With r2SCAN meta-GGA, we obtain for P2 Pt7 Sn1 (I4/mmm) a bare conduction-electron plasma energy Ep of 3.37 eV, a minimum Drude plasma frequency over polarization directions of 3.17 eV, an energy of the lowest plasmon mode of 21.40 eV, a plasmonic figure of merit −ε′/ε″ at 633 nm of 0.12, a fraction of incident sunlight absorbed by an opaque specimen of 40 % and a daylight transmittance of a 10 nm film of 23 %.

Calculations on Sc2As (P-62m) with r2SCAN meta-GGA yield a bare conduction-electron plasma energy Ep of 1.76 eV, a minimum Drude plasma frequency over polarization directions of 1.32 eV, an energy of the lowest plasmon mode of 9.57 eV, a plasmonic figure of merit −ε′/ε″ at 633 nm of 0.08, a fraction of incident sunlight absorbed by an opaque specimen of 54 % and a daylight transmittance of a 10 nm film of 42 %.

Calculations on Bi2 Sb3 Te1 Y6 (C2/m) with r2SCAN+rVV10 yield a bare conduction-electron plasma energy Ep of 3.05 eV, a minimum Drude plasma frequency over polarization directions of 2.95 eV, an energy of the lowest plasmon mode of 0.75 eV, a spectral width of the transmission window above the plasmon of 0.02 eV, a fraction of incident sunlight absorbed by an opaque specimen of 62 % and a daylight transmittance of a 10 nm film of 35 %.

With r2SCAN meta-GGA, we obtain for Al1 Ga4 Mg3 (Pmma) a bare conduction-electron plasma energy Ep of 7.91 eV, a minimum Drude plasma frequency over polarization directions of 7.55 eV, an energy of the lowest plasmon mode of 13.60 eV, a plasmonic figure of merit −ε′/ε″ at 633 nm of 1.6, a fraction of incident sunlight absorbed by an opaque specimen of 13 % and a daylight transmittance of a 10 nm film of 13 %.

Calculations on Al7 Sr3 Zn2 (R-3m) with r2SCAN meta-GGA yield a bare conduction-electron plasma energy Ep of 4.50 eV, a minimum Drude plasma frequency over polarization directions of 3.74 eV, an energy of the lowest plasmon mode of 12.73 eV, a plasmonic figure of merit −ε′/ε″ at 633 nm of 0.33, a fraction of incident sunlight absorbed by an opaque specimen of 33 % and a daylight transmittance of a 10 nm film of 18 %.

With r2SCAN meta-GGA, we obtain for Al1 Hf1 Mg14 (Amm2) a bare conduction-electron plasma energy Ep of 4.14 eV, a minimum Drude plasma frequency over polarization directions of 3.62 eV, an energy of the lowest plasmon mode of 11.62 eV, a plasmonic figure of merit −ε′/ε″ at 633 nm of 1.3, a fraction of incident sunlight absorbed by an opaque specimen of 20 % and a daylight transmittance of a 10 nm film of 20 %.

With r2SCAN meta-GGA, we obtain for Co2 Si1 Sr1 (R-3m) a bare conduction-electron plasma energy Ep of 4.04 eV, a minimum Drude plasma frequency over polarization directions of 0.23 eV, an energy of the lowest plasmon mode of 13.13 eV, a plasmonic figure of merit −ε′/ε″ at 633 nm of 0.22, a fraction of incident sunlight absorbed by an opaque specimen of 49 % and a daylight transmittance of a 10 nm film of 32 %.

Calculations on Nb5 Sb4 (I4/m) with r2SCAN meta-GGA yield a bare conduction-electron plasma energy Ep of 2.72 eV, a minimum Drude plasma frequency over polarization directions of 2.59 eV, an energy of the lowest plasmon mode of 18.82 eV, a fraction of incident sunlight absorbed by an opaque specimen of 47 %, a daylight transmittance of a 10 nm film of 25 % and an energy width ΔE of the hyperbolic window of 0.00 eV.

Calculations on Ba2PdAu3Sn4 (P-4m2) with r2SCAN meta-GGA yield a bare conduction-electron plasma energy Ep of 4.59 eV, a minimum Drude plasma frequency over polarization directions of 3.22 eV, an energy of the lowest plasmon mode of 11.23 eV, a plasmonic figure of merit −ε′/ε″ at 633 nm of 0.34, a fraction of incident sunlight absorbed by an opaque specimen of 40 % and a daylight transmittance of a 10 nm film of 35 %.

With r2SCAN meta-GGA, we obtain for IrAl2 (Pnma) a bare conduction-electron plasma energy Ep of 4.85 eV, a minimum Drude plasma frequency over polarization directions of 3.40 eV, an energy of the lowest plasmon mode of 20.60 eV, a fraction of incident sunlight absorbed by an opaque specimen of 52 %, a daylight transmittance of a 10 nm film of 37 % and an energy width ΔE of the hyperbolic window of 0.03 eV.

Calculations on La1 Pd2 Si1 (Pnma) with r2SCAN meta-GGA yield a bare conduction-electron plasma energy Ep of 2.34 eV, a minimum Drude plasma frequency over polarization directions of 1.65 eV, an energy of the lowest plasmon mode of 13.26 eV, a fraction of incident sunlight absorbed by an opaque specimen of 47 %, a daylight transmittance of a 10 nm film of 27 % and an energy width ΔE of the hyperbolic window of 0.00 eV.

Calculations on C2 Cu1 Hf4 (Cmcm) with r2SCAN meta-GGA yield a bare conduction-electron plasma energy Ep of 2.88 eV, a minimum Drude plasma frequency over polarization directions of 2.17 eV, an energy of the lowest plasmon mode of 19.04 eV, a fraction of incident sunlight absorbed by an opaque specimen of 50 %, a daylight transmittance of a 10 nm film of 37 % and an energy width ΔE of the hyperbolic window of 0.00 eV.

Calculations on Cu13 Mg3 (P4mm) with r2SCAN meta-GGA yield a bare conduction-electron plasma energy Ep of 6.86 eV, a minimum Drude plasma frequency over polarization directions of 5.70 eV, an energy of the lowest plasmon mode of 10.08 eV, a plasmonic figure of merit −ε′/ε″ at 633 nm of 2.9, a fraction of incident sunlight absorbed by an opaque specimen of 19 % and a daylight transmittance of a 10 nm film of 48 %.

Calculations on SrZrTe4 (Cmcm) with r2SCAN+rVV10 yield a bare conduction-electron plasma energy Ep of 2.56 eV, a minimum Drude plasma frequency over polarization directions of 0.98 eV, an energy of the lowest plasmon mode of 15.26 eV, a fraction of incident sunlight absorbed by an opaque specimen of 58 %, a daylight transmittance of a 10 nm film of 38 % and an energy width ΔE of the hyperbolic window of 0.25 eV.

With r2SCAN meta-GGA, we obtain for Ga2 Ru1 Sc1 (P2₁/m) a bare conduction-electron plasma energy Ep of 3.53 eV, a minimum Drude plasma frequency over polarization directions of 3.17 eV, an energy of the lowest plasmon mode of 16.94 eV, a fraction of incident sunlight absorbed by an opaque specimen of 46 %, a daylight transmittance of a 10 nm film of 23 % and an energy width ΔE of the hyperbolic window of 0.00 eV.

With r2SCAN meta-GGA, we obtain for Nb2CoSi2 (Immm) a bare conduction-electron plasma energy Ep of 3.54 eV, a minimum Drude plasma frequency over polarization directions of 2.96 eV, an energy of the lowest plasmon mode of 21.06 eV, a fraction of incident sunlight absorbed by an opaque specimen of 46 %, a daylight transmittance of a 10 nm film of 22 % and an energy width ΔE of the hyperbolic window of 0.00 eV.

Calculations on Sc1 Sn1 Zr1 (P4/nmm) with r2SCAN meta-GGA yield a bare conduction-electron plasma energy Ep of 2.76 eV, a minimum Drude plasma frequency over polarization directions of 1.44 eV, an energy of the lowest plasmon mode of 15.24 eV, a fraction of incident sunlight absorbed by an opaque specimen of 47 %, a daylight transmittance of a 10 nm film of 21 % and an energy width ΔE of the hyperbolic window of 0.00 eV.

Calculations on Ca3 Ge3 Ir2 (Cmcm) with r2SCAN meta-GGA yield a bare conduction-electron plasma energy Ep of 3.04 eV, a minimum Drude plasma frequency over polarization directions of 1.55 eV, an energy of the lowest plasmon mode of 14.75 eV, a plasmonic figure of merit −ε′/ε″ at 633 nm of 0.02, a fraction of incident sunlight absorbed by an opaque specimen of 46 % and a daylight transmittance of a 10 nm film of 36 %.

With r2SCAN meta-GGA, we obtain for Au1 Mg1 Sc2 (P4/mmm) a bare conduction-electron plasma energy Ep of 3.03 eV, a minimum Drude plasma frequency over polarization directions of 1.93 eV, an energy of the lowest plasmon mode of 12.10 eV, a plasmonic figure of merit −ε′/ε″ at 633 nm of 0.20, a fraction of incident sunlight absorbed by an opaque specimen of 43 % and a daylight transmittance of a 10 nm film of 33 %.

With r2SCAN meta-GGA, we obtain for Mg1 Sn2 Zn1 (P4/mmm) a bare conduction-electron plasma energy Ep of 9.87 eV, a minimum Drude plasma frequency over polarization directions of 8.81 eV, an energy of the lowest plasmon mode of 13.03 eV, a plasmonic figure of merit −ε′/ε″ at 633 nm of 1.7, a fraction of incident sunlight absorbed by an opaque specimen of 14 % and a daylight transmittance of a 10 nm film of 16 %.

Calculations on Au1 Hf1 In1 (I4/mmm) with r2SCAN meta-GGA yield a bare conduction-electron plasma energy Ep of 4.59 eV, a minimum Drude plasma frequency over polarization directions of 2.89 eV, an energy of the lowest plasmon mode of 12.61 eV, a fraction of incident sunlight absorbed by an opaque specimen of 43 %, a daylight transmittance of a 10 nm film of 12 % and an energy width ΔE of the hyperbolic window of 0.00 eV.

Calculations on CrCoRuSi (F-43m) with r2SCAN meta-GGA yield a bare conduction-electron plasma energy Ep of 2.56 eV, an energy of the lowest plasmon mode of 19.85 eV, a fraction of incident sunlight absorbed by an opaque specimen of 49 %, a daylight transmittance of a 10 nm film of 17 % and an average interband dielectric loss factor ε″ over the 800–2500 nm band of 19.

Calculations on Mg3 Pd12 Ti1 (P4/mmm) with r2SCAN meta-GGA yield a bare conduction-electron plasma energy Ep of 4.15 eV, a minimum Drude plasma frequency over polarization directions of 3.39 eV, a plasmonic figure of merit −ε′/ε″ at 633 nm of 0.31, a fraction of incident sunlight absorbed by an opaque specimen of 35 %, a daylight transmittance of a 10 nm film of 21 % and an energy width ΔE of the hyperbolic window of 0.00 eV.

Calculations on Ca1 Ge1 N1 Sr2 (P4/mmm) with r2SCAN+rVV10 yield a bare conduction-electron plasma energy Ep of 2.60 eV, a minimum Drude plasma frequency over polarization directions of 2.13 eV, an energy of the lowest plasmon mode of 2.08 eV, a spectral width of the transmission window above the plasmon of 0.00 eV, a fraction of incident sunlight absorbed by an opaque specimen of 66 % and a daylight transmittance of a 10 nm film of 71 %.

With r2SCAN meta-GGA, we obtain for YPd5As2 (Immm) a bare conduction-electron plasma energy Ep of 3.16 eV, a minimum Drude plasma frequency over polarization directions of 2.90 eV, an energy of the lowest plasmon mode of 14.64 eV, a plasmonic figure of merit −ε′/ε″ at 633 nm of 0.21, a fraction of incident sunlight absorbed by an opaque specimen of 44 % and a daylight transmittance of a 10 nm film of 35 %.

With r2SCAN meta-GGA, we obtain for Ag2 Ba1 Pd1 (Cmcm) a bare conduction-electron plasma energy Ep of 3.48 eV, a minimum Drude plasma frequency over polarization directions of 2.85 eV, a plasmonic figure of merit −ε′/ε″ at 633 nm of 0.32, a fraction of incident sunlight absorbed by an opaque specimen of 47 %, a daylight transmittance of a 10 nm film of 45 % and an energy width ΔE of the hyperbolic window of 0.00 eV.

With r2SCAN meta-GGA, we obtain for Nb4GaB2P (P-6m2) a bare conduction-electron plasma energy Ep of 2.17 eV, a minimum Drude plasma frequency over polarization directions of 2.05 eV, an energy of the lowest plasmon mode of 20.40 eV, a fraction of incident sunlight absorbed by an opaque specimen of 48 %, a daylight transmittance of a 10 nm film of 23 % and an energy width ΔE of the hyperbolic window of 0.00 eV.

Calculations on Ba1 Ca1 Mg2 Si2 (P-3m1) with r2SCAN meta-GGA yield a bare conduction-electron plasma energy Ep of 1.55 eV, an energy of the lowest plasmon mode of 11.60 eV, an interband threshold energy Eib of 0.45 eV, a fraction of incident sunlight absorbed by an opaque specimen of 56 %, a daylight transmittance of a 10 nm film of 27 % and an energy width ΔE of the hyperbolic window of 0.00 eV.

Calculations on YCu3Ni4O12 (Im-3) with r2SCAN+U yield a bare conduction-electron plasma energy Ep of 2.56 eV, a fraction of incident sunlight absorbed by an opaque specimen of 61 %, a daylight transmittance of a 10 nm film of 56 % and an average interband dielectric loss factor ε″ over the 800–2500 nm band of 14.

Calculations on Sc2ZrCo (P4/mmm) with r2SCAN meta-GGA yield a bare conduction-electron plasma energy Ep of 2.88 eV, a minimum Drude plasma frequency over polarization directions of 1.83 eV, an energy of the lowest plasmon mode of 8.50 eV, a fraction of incident sunlight absorbed by an opaque specimen of 45 %, a daylight transmittance of a 10 nm film of 22 % and an energy width ΔE of the hyperbolic window of 0.00 eV.

Calculations on Ag1 Mn4 Ti5 (P4/mmm) with r2SCAN meta-GGA yield a bare conduction-electron plasma energy Ep of 3.64 eV, a minimum Drude plasma frequency over polarization directions of 3.30 eV, an energy of the lowest plasmon mode of 11.23 eV, a fraction of incident sunlight absorbed by an opaque specimen of 43 %, a daylight transmittance of a 10 nm film of 19 % and an energy width ΔE of the hyperbolic window of 0.00 eV.

Calculations on InSb2Te (P4/mmm) with r2SCAN+rVV10 yield a bare conduction-electron plasma energy Ep of 8.01 eV, a minimum Drude plasma frequency over polarization directions of 7.76 eV, an energy of the lowest plasmon mode of 14.71 eV, a plasmonic figure of merit −ε′/ε″ at 633 nm of 0.73, a fraction of incident sunlight absorbed by an opaque specimen of 24 % and a daylight transmittance of a 10 nm film of 20 %.